Computed values

ilmenite-type ZnTiO3 (space group R-3)
functional: r2SCAN (on a learned potential's structures, which DFT didn't relax again where its forces were small, with any size correction from that potential's own relaxations)
3D O vacancy migration barrier: 1.48 eV

double perovskite Bi2MnNiO6 (space group P2_1/c, #14)
functional: r2SCAN
bulk modulus B: 157 GPa

CeCu2LiP2 (space group P-3m1, #164)
functional: r2SCAN
remark: the magnetic order is undecided
maximum magnetic moment on an individual atom: 0.94 μ_B
saturation magnetisation μ_0M_s: 0.12 T
magnitude of the spin polarisation of the Fermi-level density of states: 84 %
E(lowest non-FM order) − E(FM): 1 meV per magnetic atom

B3 MgTe
functional: r2SCAN
ε_elec from r2SCAN: 4.97

ZnSnF6 (space group R-3)
functional: r2SCAN
ρ: 4.66 g/cc
E_hull (compound itself excluded from the hull): -78 meV per atom
cohesive energy of the solid: 3.90 eV/atom

CuRbTe2 (space group P4/nmm, #129)
functional: r2SCAN+rVV10
ρ: 5.47 g/cc
E_hull (compound itself excluded from the hull): 21 meV per atom
cohesive energy of the solid: 3.06 eV/atom
density of states at the Fermi level: 0.38 per eV per atom

CuRh3Ti2 (space group P-3m1, #164)
functional: r2SCAN
bulk modulus B: 214 GPa

Al2GeHf (112) surface (space group I-4m2, #119)
functional: r2SCAN+rVV10
work function φ: 4.28 eV

Al2Cu3Gd (110) surface (space group Cmmm, #65), slab: large
functional: learned potential, on a structure that it relaxed and DFT didn't
E_ads of OH (MLIP energy and geometry, no DFT relaxation): -1.99 eV

GaLiZn2 (space group Fm-3m, #225)
functional: r2SCAN
ΔH_f: -0.14 eV/atom

HgReO4 (space group P21/c)
functional: r2SCAN+rVV10
bulk modulus B: 26 GPa

rock-salt ThN (space group Fm-3m), (100) surface
functional: r2SCAN
work function φ: 2.23 eV
lab value: ThN (Fm-3m): work function 3.1 eV